DFT results

clean Ru(0001), surface Ru atom (bonded to 9 Ru, and to N of the adsorbate; 0.1 Å above the adsorbate-free surface's top heavy atom) beside intact adsorbed trimethyl(pyrrolidino)silane, θ = 0.99 nm⁻²
functional: r2SCAN on r2SCAN+rVV10 geometries
Bader atomic charge q(Ru) in the electronic ground state: 0.07 e
Bader charge of Ru with the core hole (hole charge included): -0.20 e

clean (110)-oriented RuAl surface, surface Ru atom (bonded to 6 Al and 4 Ru, and to 2 I and Ti of the adsorbate; 0.4 Å above the adsorbate-free surface's top heavy atom) beside intact adsorbed TiI4, θ = 1.00 nm⁻²
functional: r2SCAN on r2SCAN+rVV10 geometries
remark: partly dissociated, with a bond stretched by over 18%; at best metastable, as a reacted form is lower
Bader atomic charge q(Ru) in the electronic ground state: -1.26 e
Bader charge of Ru with the core hole (hole charge included): -1.15 e